Calculated properties

the aqueous conversion of [Ru(C2H3O2)(OH)3(H2O)2] (octahedral, triplet, ligand bound by 1 carboxyl O) to [Ru(C2H3O2)(OH)3(H2O)] (trigonal bipyramidal, singlet, ligand bound by 1 carboxyl O) (balanced by liquid water; ligand, in any protonation state: acetate) was studied in LC-ωPBE-D3(BJ)/SMD//B3LYP-D4 with no outer waters (remark: not checked against measurements), where its standard Gibbs energy change at 25 °C equals -3.6 kJ/mol.
the aqueous conversion of [La(C2H5O7P2)(H2O)5] (distorted dodecahedral, singlet, ligand bound by 3 phosphoryl O, protonated at alcohol O and phosphoryl O) to [La(C2H5O7P2)(H2O)7] (tricapped trigonal prismatic, singlet, ligand bound by 2 phosphoryl O, protonated at alcohol O and phosphoryl O) (balanced by liquid water; ligand, in any protonation state: 1-hydroxyethane-1,1-diphosphonate) was studied in LC-ωPBE-D3(BJ)/SMD//B3LYP-D4 with no outer waters (remark: not checked against measurements), where its standard Gibbs energy change at 25 °C equals 21.4 kJ/mol.
the aqueous conversion of [Ca(HSO4)(H2O)7]⁺ (square antiprismatic, singlet, ligand bound by 1 sulfuryl O, protonated at sulfuryl O) to [Ca(HSO4)(H2O)6]⁺ (dodecahedral, singlet, ligand bound by 2 sulfuryl O, protonated at sulfuryl O) (balanced by liquid water; ligand, in any protonation state: sulfate) was studied in PBE0-D3(BJ)/SMD//B3LYP-D4 with no outer waters (remark: not checked against measurements), where its standard Gibbs energy change at 25 °C equals 2.1 kJ/mol.
the aqueous conversion of [Bi(C2H5O7P2)(H2O)4] (roughly pentagonal bipyramidal, singlet, ligand bound by 1 alcohol O and 2 phosphoryl O, protonated at phosphoryl O ×2) to [Bi(C2H5O7P2)(H2O)3] (square pyramidal, singlet, ligand bound by 2 phosphoryl O, protonated at alcohol O and phosphoryl O) (balanced by liquid water; ligand, in any protonation state: 1-hydroxyethane-1,1-diphosphonate) was studied in ωB97M-V/SMD//B3LYP-D4 with no outer waters (remark: not checked against measurements), where its standard Gibbs energy change at 25 °C equals 9.7 kJ/mol.